Within DFT-r2SCAN, SrCu$_2$Sb$_2$ in I4/mmm, no. 139 is found to have a magnetic moment of 0.00 μB/atom.
BaSr$_4$O$_5$ in C2/m, no. 12 was studied in r2SCAN+rVV10, where its magnetic moment equals 0.00 μB/atom.
LiAgO in I4/mmm, no. 139 was studied in DFT-HSE06, where its magnetic moment equals 0.00 μB/atom.
CaZnSi in P$\bar{6}$m2, no. 187 was studied in DFT-r2SCAN, where its magnetic moment equals 0.00 μB/atom.
Within r2SCANh, Hg$_2$CdSe$_3$ in Cc, no. 9 is found to have a magnetic moment of 0.00 μB/atom.
Within r2SCAN+rVV10, Ag2HgSnTe2S2 in C2 is found to have a magnetic moment of 0.00 μB/atom.
Within r2SCAN+U, YTiNbO6 in P21/c is found to have a magnetic moment of 0.00 μB/atom.
InOF in Fddd, no. 70 was studied in DFT-r2SCAN, where its magnetic moment equals 0.00 μB/atom.
Within DFT-r2SCAN, ZnS$_2$O$_6$F$_2$ in R$\bar{3}$, no. 148 is found to have a magnetic moment of 0.00 μB/atom.
Within SCAN, Ba$_2$MnTe$_3$ in Pnma, no. 62 is found to have a magnetic moment of 0.00 μB/atom.
Within r2SCAN+rVV10, KPt6TlB2 in P6/mmm is found to have a magnetic moment of 0.00 μB/atom.
Within DFT-r2SCAN, Mg4CdSe5 in Cmc21 is found to have a magnetic moment of 0.00 μB/atom.
Within HSE06+D3, GeSb2Se4 in R3m is found to have a magnetic moment of 0.00 μB/atom.
LiMgPtAl in P4/nmm, no. 129 was studied in DFT-r2SCAN, where its magnetic moment equals 0.00 μB/atom.
MoP in P$\bar{6}$m2, no. 187 was studied in DFT-r2SCAN, where its magnetic moment equals 0.00 μB/atom.
Within DFT-r2SCAN, Ti$_4$NH$_3$ in R$\bar{3}$m, no. 166 is found to have a magnetic moment of 0.00 μB/atom.
Within DFT-r2SCAN, orthorhombic perovskite lanthanum chromite is found to have a magnetic moment of 0.00 μB/atom.
Within DFT-r2SCAN, Gd$_4$CCl$_5$ in C2/m, no. 12 (remark: the magnetic order is undecided) is found to have a magnetic moment of 1.49 μB/atom.
Within DFT-r2SCAN, La$_4$TeS$_3$ in P6$_3$/mmc, no. 194 is found to have a magnetic moment of 0.00 μB/atom.
Within DFT-r2SCAN, NaSmF4 in P1 (remark: 4f moments left out) is found to have a magnetic moment of 0.00 μB/atom.
La$_{24}$InTi$_7$O$_{48}$ in P1, no. 1 was studied in DFT-HSE06 (remark: the magnetic order is undecided), where its magnetic moment equals 0.01 μB/atom.
Within DFT-r2SCAN, YRu$_4$Sn$_6$ in I$\bar{4}$2m, no. 121 is found to have a magnetic moment of 0.00 μB/atom.
alpha-Ti$_2$Se was studied in r2SCAN+rVV10, where its magnetic moment equals 0.00 μB/atom.
Within DFT-PBEsol, NdAuIn in P$\bar{6}$2m, no. 189 (remark: 4f moments left out) is found to have a magnetic moment of 0.00 μB/atom.
PdAsTe in P2$_1$3, no. 198 was studied in DFT-r2SCAN, where its magnetic moment equals 0.00 μB/atom.
Co$_3$Al$_3$Si in R$\bar{3}$m, no. 166 was studied in DFT-r2SCAN, where its magnetic moment equals 0.20 μB/atom.
Within r2SCAN+U, Ba$_7$PbLa$_{16}$Cu$_4$Pt$_4$O$_{40}$ in P1, no. 1 (remark: the magnetic order is undecided) is found to have a magnetic moment of 0.06 μB/atom.
Within DFT-PBEsol, Ta$_{11}$Ir$_4$ in P4$_2$/mnm, no. 136 is found to have a magnetic moment of 0.00 μB/atom.
Within DFT-r2SCAN, Y$_3$Cu$_5$ in Cmcm, no. 63 is found to have a magnetic moment of 0.00 μB/atom.
Within DFT-r2SCAN, Ca4Ag3Sn in Pm is found to have a magnetic moment of 0.00 μB/atom.
Cu$_3$PO$_4$ in P$\bar{3}$m1, no. 164 was studied in DFT-r2SCAN, where its magnetic moment equals 0.00 μB/atom.
TiGe$_4$O$_{10}$ in P$\bar{1}$, no. 2 was studied in DFT-HSE06, where its magnetic moment equals 0.00 μB/atom.